DFT results

Compound & Symmetry & Theory & Result \\
\hline
W2MoSe2S4 & P3m1 & r²SCAN+rVV10 & formation energy from the elements -0.82 eV per atom \\
Cl6HgKY & P-31c, trigonal & r²SCAN+rVV10 & chlorine 3p band centre (filled states only, valence band top at zero) -1.34 eV \\
ordered SrPt2In0.5Al1.5 & P-4m2, tetragonal & r²SCAN & L* 86; CIELAB red-green coordinate a* -2; CIELAB b* 9; C*ab 9 \\
FeTi(PO4)2 & P1 & r²SCAN+U & mean Bader charge on iron atoms 1.59 e; mean Bader charge on titanium atoms 2.48 e; mean Bader charge on phosphorus atoms 3.90 e; mean Bader charge on oxygen atoms -1.48 e \\
DyTe2Tl & R-3m, rhombohedral & r²SCAN+rVV10 & mean Bader charge on thallium atoms 0.50 e; mean Bader charge on dysprosium atoms 1.77 e; mean Bader charge on tellurium atoms -1.13 e \\
NbNi8RhAl2 & P4/mmm & r²SCAN & bulk modulus B 214 GPa \\
HfIn3Na3S8 & R-3m, rhombohedral & r²SCAN shifted to the HSE06 gap & long-wavelength refractive index 2.38; ion-clamped dielectric constant 5.67; refractive index at a wavelength of 589 nm 2.55; long-wavelength birefringence 0.194; Δn at 589 nm 0.284; photon energy at which the direct absorption coefficient reaches 1 μm⁻¹ 2.61 eV \\
Chevrel-phase Mo6PrS8 & - & r²SCAN & real part ε1 of the complex permittivity for 633 nm light 19; ε″(633 nm) 12 \\